First-principles data

crystal & symmetry & system & method & remark & result \\
\hline
BaTiSe$_3$ (barium titanium selenide) & P6$_3$/mmc, no. 194 & - & r2SCAN+rVV10, from the Fermi surface & - & average plasma frequency 1.32 eV \\
LuScO$_3$ (lutetium scandium oxide) & P6$_3$cm, no. 185 & - & DFT (r2SCAN) & - & G 77 GPa; Young's modulus 200 GPa \\
NaTeF$_5$ (sodium pentafluorotellurate(IV)) & Pnma, no. 62 & - & hybrid DFT (HSE06) & - & computed bandgap energy 6.88 eV \\
KV2Te3 & P21/m & - & r2SCAN+rVV10 & - & formation enthalpy -0.71 eV atom⁻¹ \\
Ba$_3$MnNb$_2$O$_9$ (barium manganese niobate) & P$\bar{3}$m1, no. 164 & - & hybrid DFT (HSE06) & - & computed bandgap energy 2.87 eV \\
MgZrRh & P4/nmm, no. 129 & - & DFT (r2SCAN) & - & volumetric mass density 6.65 g/cc; energy relative to the most stable decomposition products 25 meV/atom; cohesive energy E$_c$ 4.84 eV atom⁻¹; density of states at the Fermi level 0.49 per eV per atom \\
PbCu$_3$Mg$_3$Cd$_2$V$_6$O$_{24}$ & P1, no. 1 & - & r2SCAN+U & the magnetic order is undecided & net magnetic moment μ 0.03 μB/atom \\
Mn$_3$Fe$_{13}$ & Amm2, no. 38 & (101) surface plane & DFT (r2SCAN) & - & E$_{surf}$ 2.38 J m-2 \\